Computed values

Al3Cu2 (P-3m1), Ta-for-Cu substitution, site fraction 1/18 by DFT-HSE06 => DOS near E_F (about ±0.4 eV) 0.226 states/eV per atom
Z-phase CrNTa, (100) face, 6.0 Å thick film by TM => work function Φ 4.25 eV
Ge8S5Se2Te (Cm) by DFT-PBEsol (remark: doubtful) => optical absorption threshold at 10 per micron 0.831 eV, refractive index n (λ = 589 nm) 4.404
Fe2K6O5 (Cm) by PBEsol+U => maximum site-projected spin moment 3.487 μB
AsMnNb (P-62m), (10-10) face, 22.3 Å thick film by DFT-r2SCAN (remark: not the ground state; doubtful) => work function Φ 4.06 eV
Al4Co3Rh (P4/mmm), neutral H in an interstitial position, 32-atom simulation cell by SOGGA11 (remark: doubtful) => DOS near E_F (about ±0.4 eV) 0.470 states/eV per atom, total spin magnetic moment of the cell 0.025 μB
RbTlBr3 (R-3), Ba substituting for Rb, 1 in 6 by DFT-PBEsol (remark: doubtful: the moment doesn't fit the electron count, so bands are partly filled on this k-mesh) => calculated largest energy gap near the Fermi level 1.653 eV, calculated E_LUMO − E_HOMO 0.000 eV
C3Cr2Ti2 (C2/m), (001) face, 4.8 Å thick film by DFT (LDA) => DOS near E_F (about ±0.2 eV) 0.793 states/eV per atom
Si8Ti3V (C2), Al-for-Si substitution (site 5 of 6), site fraction 1/24 by DFT-r2SCAN => lattice parameter along the a axis 3.503 Å, b 13.28 Å, lattice constant c 7.144 Å, ⟨d_NN⟩ (dopant site, 8-fold coordination) 2.646 Å, relative variation of the volume per atom 0.249 %
In2P2Sr (R-3m), Zn-for-In substitution, site fraction 1/14 by DFT (LDA) (remark: doubtful: it includes the strain energy of another functional's geometry) => substitution energy 0.47 eV
Ba2LuBiO6 (Fm-3m) by DD-r²SCANH => calculated largest energy gap near the Fermi level 4.223 eV, calculated E_LUMO − E_HOMO 4.223 eV
As2CdCs2Sr (P-4m2), neutral Ar in an interstitial position, 48-atom simulation cell by DFT-HSE06 => maximum atomic displacement in the host lattice 0.434 Å
CsI5Tl4 (Immm), (001) face, 12.5 Å thick film by DFT-r2SCAN => surface formation energy 0.15 J/m2
In2O8SnTe (Cmmm), Al-for-Sn substitution, site fraction 1/4 by r²SCAN+rVV10 => substitution energy -0.87 eV
CN4Sc5 (I4/m), (001) face, 9.0 Å thick film by DFT-PBEsol => DOS near E_F (about ±0.2 eV) 0.401 states/eV per atom
Ba3Au (R-3m), (11-20) surface, 9.2 Å film by DFT-HSE06 (remark: doubtful: it includes the strain energy of another functional's geometry) => surface formation energy 0.38 J/m2